With MACE-MPA-0 (machine-learned potential), we obtain for Mg3Pb4S3Se4 [R3m] a compression modulus of 53 GPa.